Computed values

crystal; space group; functional; remark; result
Ga2Te5; Cmc21; r2SCAN; signs depend on the cell's orientation; "nonlinear optical coefficient d33 -315 pm/V; nonlinear optical coefficient d31 -195 pm/V; nonlinear optical coefficient d32 -0.72 pm/V"
InMg2O6Ta; R3; r2SCAN; signs depend on the cell's orientation; "lattice-mediated part of the Pockels coefficient r33 4.35 pm/V; lattice-mediated part of the Pockels coefficient r51 1.17 pm/V; lattice-mediated part of the Pockels coefficient r22 -0.59 pm/V; lattice-mediated part of the Pockels coefficient r13 -0.87 pm/V; lattice-mediated part of the Pockels coefficient r11 -0.32 pm/V; lattice-mediated part of the Pockels coefficient r41 -0.09 pm/V"